Crystal, Space group, System, Method, ¹⁴N isotropic hyperfine coupling constant [MHz], Dipolar hyperfine coupling T of ¹⁴N (A∥ = A_iso + 2T) [MHz], e²Qq/h (¹⁴N) [MHz], Voronoi atomic spin population ρ [electrons]
beta-Si3N4, No. 176, "Vac_Si, charge 0, spin 1, about Cs symmetry, nucleus: N with 1 N at 1.50 Å and 2 Si at 1.73 to 1.77 Å, part of the defect, 3.86 Å from the atom with the most spin", PBEsol on HSE06 geometries, -0.20, 0.03, 6.58, 0.000
wurtzite AlN, No. 186, "Si_N, charge +2, spin 3/2, about C3v symmetry, nucleus: N with 4 Al at 1.84 to 1.90 Å, 3.39 Å from the atom with the most spin, mean of 3 alike", PBEsol on HSE06 geometries, 1.80, 0.85, 0.17, 0.047